Task: estimate the r2SCAN+U result for Mg13Cd3Zn2Ni3O21 (space group Cm, monoclinic) (remark: the magnetic order is undecided).
Answer: maximum on-site magnetic moment 1.69 Bohr magnetons, J_s 0.17 T and FM stabilisation energy against the most favourable competing order 0.0 meV per magnetic atom

Task: estimate the r2SCAN+U result for MnGeBO5 (space group Pnma).
Answer: maximum on-site magnetic moment 3.31 Bohr magnetons, J_s 0.00 T and FM stabilisation energy against the most favourable competing order -45 meV per magnetic atom

Task: estimate the r2SCAN result for Mg6Sc5Ti7S24 (space group P-3m1, trigonal).
Answer: maximum on-site magnetic moment 0.82 Bohr magnetons and J_s 0.00 T

Task: estimate the r2SCAN+U result for CuFeRu2O6 (space group C2/m).
Answer: maximum on-site magnetic moment 3.73 Bohr magnetons, J_s 0.00 T, absolute value of the spin polarization at E_F 0.00 % and FM stabilisation energy against the most favourable competing order -43 meV per magnetic atom

Q: What does r2SCAN give for Fe2Ru3Ga (space group P4/mmm, tetragonal)?
A: The maximum on-site magnetic moment is 3.13 Bohr magnetons, the J_s is 0.00 T, the absolute value of the spin polarization at E_F is 0.00 % and the FM stabilisation energy against the most favourable competing order is -13 meV per magnetic atom.

Q: What does r2SCAN give for MnFeB (space group P4/mbm, tetragonal)?
A: The maximum on-site magnetic moment is 2.75 Bohr magnetons, the absolute value of the spin polarization at E_F is 21 % and the FM stabilisation energy against the most favourable competing order is 52 meV per magnetic atom.

Q: What does r2SCAN give for YFe4Ga8 (space group I4/mmm, tetragonal) (remark: the magnetic order is undecided)?
A: The maximum on-site magnetic moment is 2.34 Bohr magnetons, the J_s is 0.00 T, the absolute value of the spin polarization at E_F is 0.00 % and the FM stabilisation energy against the most favourable competing order is -3.8 meV per magnetic atom.

Q: What does r2SCAN+U+rVV10 give for MnInO(AsO4) (space group P-1)?
A: The maximum on-site magnetic moment is 4.19 Bohr magnetons, the J_s is 0.00 T and the FM stabilisation energy against the most favourable competing order is -11 meV per magnetic atom.